HSE06-D3(BJ)//r²SCAN+rVV10 with a ωB97M-V cluster correction run on (2×1)-reconstructed Si(100) surface with one NH2/H pair on every dimer and all NH2 on the same side of the row, etch step (*Si)2(*SiH)Si(NH2) + H2O(g) + H2O(g) → (*Si)(*SiH)Si(NH2)(OH) + *SiH + H2O(g) (H2O breaking the Si-Si back bond, with a second H2O as the proton's relay), cell area 1.18 nm² (remark: r2SCAN+rVV10 missed its lab check on barriers) finished: ΔE‡ relative to the adsorbed reactants = 2.01 eV, transition-state energy minus the sum of the isolated reactant energies = 0.94 eV, transition-state energy relative to the adsorbed products = 1.82 eV
r²SCAN+rVV10 run on clean W(110), reaction C4H10N* → C4H9N + H* at a full inhibitor layer of butylamine (bound by BuNH2 → C4H10N* + ½ H2; 6.1 per nm²), surface cell area 1.48 nm² (remark: this method missed its lab check on layers' densities and losses) finished: activation barrier = 0.97 eV, E_rxn, adsorbed final state = 0.34 eV, reaction energy including product desorption = 1.78 eV, desorption energy of the gaseous by-product = 1.45 eV
r²SCAN+rVV10 run on clean Co(0001), reaction MoCl5 → MoCl5* (between the inhibitors) at a full inhibitor layer of acetic acid (bound by AcOH → C2H3O2* + ½ H2; 6.8 per nm²), less one molecule per cell,, surface cell area 1.47 nm² (remark: not checked against measurements; the adsorbed precursor is ionized, so this holds only at about one per cell; the inhibitors move aside, over an unknown barrier; the top may be a constrained point on the way into the layer) finished: transition-state energy relative to the adsorbed state = 0.24 eV
HSE06-D3(BJ)//r²SCAN+rVV10 run on β-Si3N4(0001) with 6.0 OH and 6.0 NH per nm², reaction O-H* + Ru(dmbd)(CO)3 → O-Ru(CO)3(dmbd·H)* (Ru(dmbd)(CO)3 = tricarbonyl(2,3-dimethylbutadiene)ruthenium), 1.50 nm² cell (remark: r2SCAN+rVV10 missed its lab check on barriers; the saddle may be that of another motion; the slab has a lower form) finished: transition-state energy relative to the adsorbed state = 1.26 eV, transition-state level, with the zero of energy at the separated reactants = 0.58 eV
ωB97M-V//r²SCAN+rVV10 run on OH-terminated α-Al2O3(0001) (hydroxylated, 15.3 bridging groups per nm²), etch step *Al + *OH + HCl(g) + H2O(g) → *Al-Cl + H2O(g) + H2O(g) (HCl turning OH into H2O, with H2O as the proton's relay), 1.37 nm² supercell (remark: not checked against measurements; a barrierless path may exist; a higher saddle may lie on the way; a lower path may exist; the saddle covers only a later part of the step; the saddle may be that of another motion) finished: activation barrier relative to the initial state = 1.10 eV, relative energy of the transition state, with the separated reactants as zero = -0.15 eV, Ea,overall (largest rise from any state to a later one, incl. desorption) = 1.57 eV
RPBE//r²SCAN+rVV10 run on a-SiO2, surface OH number density = 4.1 per nm², etch step (*O)2SiF(OH) + HF(g) → (*O)SiF2(OH) + *OH (HF breaking the Si-O back bond), site with one Si atom initially bonded to one F (1.59 Å) and three O (1.59, 1.61, 1.63 Å), 1.45 nm² surface cell (remark: r2SCAN+rVV10 missed its lab check on barriers; a higher saddle may lie on the way; one patch of a glass that a learned potential made; one site of one small amorphous model; the reference surface relaxed to a lower form; the surface is metastable, as it has a lower form) finished: intrinsic barrier from the adsorbed state = 1.18 eV, relative energy of the transition state, with the separated reactants as zero = 0.89 eV, reverse activation barrier, Ea,rev = 0.87 eV
HSE06-D3(BJ)//r²SCAN+rVV10 run on β-phase Ga2O3(010) surface after hydroxylation, with areal densities of 5.8 nm⁻² for terminal OH and 5.8 nm⁻² for bridging OH, reaction O-H* + MoO2Cl2 → O-MoO2Cl* + HCl (first ligand exchange), 1.37 nm² supercell (remark: r2SCAN+rVV10 missed its lab check on barriers; a higher saddle may lie on the way) finished: forward reaction barrier from the adsorbed state = 1.06 eV, ΔE‡ measured from the infinitely separated reactants = -0.69 eV, barrier for the back reaction of the adsorbed products = 0.67 eV
r²SCAN+rVV10 run on bare Mo(110), reaction [CH3S]* + MoO2Cl2 → Cl* + [CH3S]MoO2Cl at a full inhibitor layer of methanethiol (bound by MeSH → CH3S* + ½ H2; 7.8 per nm²), 1.54 nm² cell (remark: not checked against measurements; an unconfirmed saddle; the adsorbed precursor is ionized, so this holds only at about one per cell) finished: transition-state energy relative to the adsorbed state = 1.93 eV
rev-vdW-DF2//r²SCAN+rVV10 run on bare anatase TiO2(001), etch step CH3F(g) → CH3 (on 1 O) + F (on 1 Ti) (CH3F breaking its C-F bond), 1.28 nm² supercell (remark: not checked against measurements; a higher saddle may lie on the way; the saddle covers only a later part of the step) finished: intrinsic barrier from the adsorbed state = 1.15 eV, relative energy of the transition state, with the separated reactants as zero = 0.60 eV
r²SCAN+rVV10 run on clean Cu(111), reaction MoO2Cl* → MoO2* + Cl* (further dissociation; following MoO2Cl2 → MoO2Cl* + Cl*; the grafted Mo is bonded to three Cu of the surface), 0.88 nm² supercell (remark: not checked against measurements) finished: activation energy = 1.03 eV, barrier for the reverse reaction = 0.25 eV
rev-vdW-DF2//r²SCAN+rVV10 run on AlN(10-10) passivated with NH2 on Al and H on N, one on each top-layer atom, reaction N-H* + ZrCp(NMe2)3 → N-Zr(C5H5)(NMe2)2* + HNMe2 (first ligand exchange), 0.93 nm² supercell (remark: r2SCAN+rVV10 missed its lab check on barriers) finished: forward reaction barrier from the adsorbed state = 1.05 eV, ΔE‡ measured from the infinitely separated reactants = 0.27 eV, barrier for the back reaction of the adsorbed products = 0.21 eV
rev-vdW-DF2 on r²SCAN+rVV10 geometries run on organosilicate glass (SiCOH) with CH3/Si = 1/3 (Si30C10O55H30 model), reaction Si-CH3 + HF → Si-F + CH4 of one molecule with one Si-CH3 bond, at the bond with the most stable TS found (remark: barely checked against measurements; the glass is a bond-switching model; probably about 0.2 eV too low, to judge by coupled cluster on molecules) finished: activation energy Ea from the lowest-energy pre-reaction state at the bond = 1.64 eV
rev-vdW-DF2//r²SCAN+rVV10 run on slab of Ge(111) whose top-layer atoms are each capped with one H, etch step (*Ge)3GeF + HF(g) + HF(g) → (*Ge)2GeF2 + *GeH + HF(g) (HF breaking the Ge-Ge back bond, with a second HF as the proton's relay), cell area 1.25 nm² (remark: r2SCAN+rVV10 missed its lab check on barriers) finished: ΔE‡ relative to the adsorbed reactants = 2.08 eV, transition-state energy minus the sum of the isolated reactant energies = 1.22 eV, transition-state energy relative to the adsorbed products = 1.26 eV
r²SCAN+rVV10 run on OH-terminated a-MoO3 (4.1 OH/nm²) as a model for molybdenum native oxide, reaction Ru(C6H6)(chd) → Ru(C6H6)* + chd (Ru(C6H6)(chd) = (benzene)(1,3-cyclohexadiene)ruthenium), surface cell area 1.46 nm² (remark: this method missed its lab check on barriers; a lower path may exist; from a constrained structure, not a true saddle; one patch of a glass that a learned potential made) finished: transition-state energy relative to the adsorbed state = 2.04 eV, transition-state level, with the zero of energy at the separated reactants = 0.20 eV
ωB97M-V//r²SCAN+rVV10 run on otherwise H-covered Si(001)-2×1, reaction B2H6(g) → BH3* + BH3(g) (dissociative adsorption; one BH3 stays on the Si atom) at the two atoms of one dimer (bare Si and bare Ge), 2.36 nm² cell (remark: r2SCAN+rVV10 missed its lab check on barriers; a lower path may exist; no saddle was found) finished: forward reaction barrier from the adsorbed state = 1.03 eV, Ea,overall incl. desorption (largest energy increase from any state to a later one) = 1.03 eV
rev-vdW-DF2//r²SCAN+rVV10 run on clean TiN(100), reaction [C6H3N3]H* + RuO4 → [C6H3N3]ORuO2(OH)* at a full inhibitor layer of benzotriazole (bound by benzotriazole → C6H4N3* + ½ H2; 5.0 per nm²), less one molecule per cell,, surface cell area 1.78 nm² (remark: not checked against measurements; the adsorbed precursor is ionized, so this holds only at about one per cell) finished: transition-state energy relative to the adsorbed state = 0.85 eV